Simulation summary

ordered AlSb0.25As0.75 (P-43m), (1 1 0) slab, top layer Al2SbAs, then Al2As2, from the bulk band edges
functional: HSE06
E_vac − E_CBM: 4.26 eV

stannite Cu2CdGeTe4, In_{Cd}, at the allowed chemical potentials that minimize its formation energy
functional: r2SCAN+rVV10 with HSE06 band edges
formation energy at the VBM for charge state +1: -0.05 eV
formation energy at the VBM for charge state 0: 0.61 eV

MgZnSe2 (Pna21), Se on Zn's site
functional: r2SCAN+rVV10 with HSE06 band edges
emission FWHM at room temperature for hole capture in charge state -2: 0.35 eV

Fe9Co7 (Pm-3m), (1 0 0) slab, top layer 4 Fe, then FeCo3
functional: r2SCAN
work function: 3.74 eV

Tl2SeO3 (C2/m)
functional: r2SCAN+rVV10
E_f: -0.92 eV atom⁻¹

HfZrAu (I4mm), (0 0 1) slab, top layer Au, then Hf
functional: r2SCAN
work function: 4.60 eV

orthorhombic-I ZrO2 (Pbca), interstitial Zr
functional: HSE06
remark: further charges may be stable
(4+/5+) charge transition level above the VBM: 0.41 eV
(4+/5+) charge transition level below the CBM: 4.96 eV
(3+/4+) charge transition level above the VBM: 3.50 eV
(3+/4+) charge transition level below the CBM: 1.88 eV
(2+/3+) charge transition level above the VBM: 3.79 eV
(2+/3+) charge transition level below the CBM: 1.59 eV

D03 TaW3, (1 1 0) slab, top layer TaW3, then TaW3
functional: r2SCAN
Δz of surface W (positive away from the slab center): -0.08 Å
Δz of surface Ta (positive away from the slab center): 0.02 Å